## La$_2$PtNi [Pmc2$_1$, no. 26]
PET-OMat-S (machine-learned potential) results
bulk modulus: 68 GPa

## Cs$_2$AuRhCl$_6$ [Fm$\bar{3}$m, no. 225]
EV93 results
strong optical absorption onset E$_{onset}$ at 10 μm⁻¹: 1.306 eV
reflectivity at 589 nm: 46.62 %
n at 589 nm: 1.617
imaginary refractive index (589 nm): 2.295
n at 193 nm: 1.711
imaginary refractive index (193 nm): 0.117